Simulation summary

Calculations on the aqueous cleavage of the Si-O bond of Si(OH)3-OSi(OSiH3)3 (a cluster model of SiO2) by HF2⁻ (3 further explicit waters, etchant at 1 mol/L, an alternative to the lowest path found, associative path) with LC-ωPBE-D3(BJ)/SMD//B3LYP-D4 (remark: this method missed its lab check) yield an effective activation Gibbs energy at 25 °C (maximum rise above the lowest preceding minimum, reactants included) of 58.3 kJ/mol.
With PBE0-D3(BJ)/SMD//B3LYP-D4, we obtain for the aqueous cleavage of the Si-P bond of SiH2(OH)-PH2 (a cluster model of phosphorus-doped silicon) by water (helped by H3PO4) (3 added explicit waters, c(etchant) = 1 mol/L, along the associative path) (remark: this method missed its lab check) an effective activation Gibbs energy at 25 °C (maximum rise above the lowest preceding minimum, reactants included) of 72.1 kJ/mol and a log10 of the Eyring rate constant per bond (s⁻¹) at 25 °C and 1 M etchant of 0.2.
With ωB97M-V/SMD//B3LYP-D4, we obtain for Ge-Si bond breaking by OH⁻(aq) in SiGe modeled as a GeH2F-SiH3 cluster (3 added explicit waters, c(etchant) = 1 mol/L, along the associative path) (remark: this method missed its lab check; ωB97M-V's barriers for Ge and SiGe are far above those from measured etch rates) an effective activation Gibbs energy at 25 °C (maximum rise above the lowest preceding minimum, reactants included) of 92.9 kJ/mol, a log10 of the Eyring rate constant per bond (s⁻¹) at 25 °C and 1 M etchant of -3.5 and a base-10 logarithm of the second-order rate constant per bond in L/(mol·s) from the Eyring equation at 25 °C and infinite dilution of -1.8.
Calculations on the aqueous cleavage of the Si-O bond of Si(CH3)2-O in the ring Si(CH3)2O(SiH2O)3 (a cluster model of a low-k organosilicate) by water (alternative associative route rather than the lowest found, in neat water with 3 additional explicit waters) with ωB97M-V/C-PCM//B3LYP-D4 (remark: this method missed its lab check) yield an effective activation Gibbs energy at 25 °C (maximum rise above the lowest preceding minimum, reactants included) of 149.8 kJ/mol.